compound  symmetry  system  theory  remark  E_form [eV/atom]  measured
ordered In0.8Ga0.2Sb0.4As0.6  R3m  -  vdW-DF-C09  -  -0.11  -
ordered Ge0.9Si0.1  Imm2  -  DFT (r2SCAN)  doubtful: it includes the strain energy of another functional's geometry  0.01  -
SrZrO3  Cmcm  -  SevenNet-l3i5 (machine-learned potential)  -  -3.24  SrZrO3 (Pnma): formation enthalpy = -1767.3 kJ/mol (298 K)
B2AsSb  R3m  -  DFT-PBE  -  0.25  -
AgLi7O4  P2/m  -  DFT-PBE  doubtful: it includes the strain energy of another functional's geometry  -1.38  -
HfZr4VN6  Pm  -  AM05  doubtful: it includes the strain energy of another functional's geometry  -1.88  -
Sb2ScAlO6  C2/m  -  DFT (r2SCAN)  doubtful: it includes the strain energy of another functional's geometry  -2.21  -
MoP  P63/mmc  started as P63/mmc  PET-OMAD-S (machine-learned potential)  -  -0.72  -
ordered Sn0.5Si0.25Ge0.25O2  Imm2  -  MACE-MPA-0 (machine-learned potential)  -  -1.97  -
Ba3Sn2  P43212  -  DFT (LDA)  -  -0.73  -
Hf2VSe3Te3  P3m1  -  DFT-PBE  doubtful: it includes the strain energy of another functional's geometry  -0.84  -
PbSiGe2  F-43m  -  PET-OMAD-S (machine-learned potential)  -  0.23  -
Ba2In2O5  Ima2  -  PBE+D3  -  -2.10  -
BiO2  I41/amd  -  DFT-PBEsol  -  -0.95  -
Ge2SbGaTe5  P3m1  -  rSCAN  doubtful: it includes the strain energy of another functional's geometry  -0.08  -
ordered Sn0.25Ge0.5Si0.25O2  Imm2  -  DFT (r2SCAN)  -  -2.03  -
Fe2Co4InSi  R-3m  -  DFT-PBE  doubtful: it includes the strain energy of another functional's geometry  -0.13  -
TmFe4Ge2  P42/mnm  -  DFT-PBE  -  -0.30  -
ordered SrZr0.5Ti0.5O3  I4/m  -  DFT-PBE  -  -3.20  -
Li4AgBr5  I4/mmm  -  vdW-DF-cx  -  -1.69  -
Pb2RuNbO6  P4/mbm  -  DFT (LDA)  doubtful: it includes the strain energy of another functional's geometry  -1.87  -
PrMnGeO5  P-1  -  PBE+U  -  -2.68  -
ZrW3N4  C2/m  -  DFT (LDA)  doubtful: it includes the strain energy of another functional's geometry  -0.74  -
Ta4RuN5  P-6m2  -  DFT (r2SCAN)  -  -0.88  -
SnMgS2  P4/mmm  -  rVV10  -  -0.96  -
Pt6ZnSn  P4/mmm  -  DFT-PBEsol  doubtful: it includes the strain energy of another functional's geometry  -0.35  -
YGaAl2N4  P2/m  -  DFT-PBEsol  -  -1.05  -
NiNbO3  P1  -  PBE+U  -  -2.12  -
RuCoPdSi6  P3m1  -  optB86b-vdW  doubtful: it includes the strain energy of another functional's geometry  -0.30  -
Ge3N4  I-43d  -  revPBE+D3(BJ)  -  -0.10  Ge3N4 (phase not stated): formation enthalpy = -65.3 kJ/mol (298 K)
Al3Sn  Pm-3n  -  DFT-PBE  -  0.24  -
In5GaN6  Pmm2  -  optB88-vdW  doubtful: it includes the strain energy of another functional's geometry  -0.22  -